{"compound": "Sr₃AsBi", "space_group": "No. 59", "system": "(100) slab, 7.2 Å slab", "method": "DFT (PBEsol)", "surface energy γ [J/m2]": 0.73}
{"compound": "YGaGe", "space_group": "P3m1", "system": "(11-20) surface, 6.2 Å film", "method": "r2SCAN+D3(BJ)-ATM", "remark": "doubtful: the cells may differ in a second way, such as a distortion that only some of them made, so their differences needn't come from the stated change", "surface energy γ [J/m2]": 1.13}
{"compound": "Mg3Pd2Ag3", "space_group": "P-62m", "system": "(10-10) surface, 18.8 Å film", "method": "optB88-vdW", "remark": "doubtful: it includes the strain energy of another functional's geometry", "surface energy γ [J/m2]": 1.24}
{"compound": "HC₂N₃", "space_group": "No. 36", "system": "(110) slab, 3.9 Å slab", "method": "DFT-LDA", "remark": "doubtful: it includes the strain energy of another functional's geometry", "surface energy γ [J/m2]": 0.73}
{"compound": "Ti₃MoRu₂", "space_group": "No. 123", "system": "(101) slab, 11.6 Å slab", "method": "BLYP", "remark": "doubtful: it includes the strain energy of another functional's geometry", "surface energy γ [J/m2]": 2.16}
{"compound": "Sr₂As", "space_group": "No. 139", "system": "(100) slab, 4.8 Å slab", "method": "HSEsol", "remark": "doubtful: it includes the strain energy of another functional's geometry", "surface energy γ [J/m2]": 0.32}
{"compound": "MgZn₃O₄", "space_group": "No. 139", "system": "(100) slab, 8.5 Å slab", "method": "MACE-MPA-0 (machine-learned potential)", "surface energy γ [J/m2]": 0.69}
{"compound": "Au2Sb", "space_group": "P63/mmc", "system": "(0001) surface, 8.6 Å film", "method": "DFT-LDA", "remark": "doubtful: it includes the strain energy of another functional's geometry", "surface energy γ [J/m2]": 1.58}
{"compound": "TiNbCAs", "space_group": "No. 164", "system": "(112̄0) slab, 8.1 Å slab", "method": "PET-MAD-S 1.6 (machine-learned potential)", "surface energy γ [J/m2]": 2.39}
{"compound": "Nb₈V₂Mo", "space_group": "No. 12", "system": "(100) slab, 22.6 Å slab", "method": "r2SCAN meta-GGA", "surface energy γ [J/m2]": 2.68}
{"compound": "Au₅Zn₂Al₂", "space_group": "No. 12", "system": "(010) slab, 4.4 Å slab", "method": "PET-OMat-S (machine-learned potential)", "surface energy γ [J/m2]": 0.63}
{"compound": "Ti₅MoRu₄", "space_group": "No. 123", "system": "(101) slab, 12.0 Å slab", "method": "DFT (PBEsol)", "surface energy γ [J/m2]": 3.09}
{"compound": "PuRu", "space_group": "No. 221", "system": "(110) slab, 9.4 Å slab", "method": "DFT-LDA", "remark": "doubtful", "surface energy γ [J/m2]": 1.43}
{"compound": "TaNbC2", "space_group": "R3m", "system": "(11-20) surface, 4.6 Å film", "method": "DFT (PBEsol)", "surface energy γ [J/m2]": 3.65}
{"compound": "HfCoGe", "space_group": "No. 62", "system": "(100) slab, 6.4 Å slab", "method": "MACE-MPA-0 (machine-learned potential)", "surface energy γ [J/m2]": 2.16}
{"compound": "Zn₂WO₄", "space_group": "No. 15", "system": "(001) slab, 8.7 Å slab", "method": "PET-MAD-S 1.6 (machine-learned potential)", "remark": "doubtful: the cells may differ in a second way, such as a distortion that only some of them made, so their differences needn't come from the stated change", "surface energy γ [J/m2]": 0.77}
{"compound": "AlB₂", "space_group": "No. 191", "system": "(112̄0) slab, 6.0 Å slab", "method": "vdW-DF3-opt2", "surface energy γ [J/m2]": 2.32}
{"compound": "Au₃Cu", "space_group": "No. 139", "system": "(100) slab, 7.9 Å slab", "method": "EAM (force field)", "surface energy γ [J/m2]": 1.18}
{"compound": "LiCl", "space_group": "No. 136", "system": "(101) slab, 10.1 Å slab", "method": "SCAN+rVV10", "remark": "doubtful: it includes the strain energy of another functional's geometry", "surface energy γ [J/m2]": 0.32}
{"compound": "La₃Co₃Bi", "space_group": "No. 176", "system": "(0001) slab, 8.5 Å slab", "method": "DFT (PBEsol)", "surface energy γ [J/m2]": 0.99}
{"compound": "BaSr₄Ca₈", "space_group": "No. 12", "system": "(001) slab, 16.4 Å slab", "method": "MACE-MPA-0 (machine-learned potential)", "surface energy γ [J/m2]": 0.40}
{"compound": "Ta₃Nb₄Mn", "space_group": "No. 123", "system": "(110) slab, 11.3 Å slab", "method": "HSE06 hybrid DFT", "remark": "doubtful: it includes the strain energy of another functional's geometry", "surface energy γ [J/m2]": 2.53}
{"compound": "Y₄ZnGa₃", "space_group": "No. 44", "system": "(100) slab, 7.9 Å slab", "method": "r2SCAN+rVV10", "surface energy γ [J/m2]": 1.40}
{"compound": "InSbSnS", "space_group": "No. 160", "system": "(112̄0) slab, 4.8 Å slab", "method": "r2SCAN+rVV10", "surface energy γ [J/m2]": 0.40}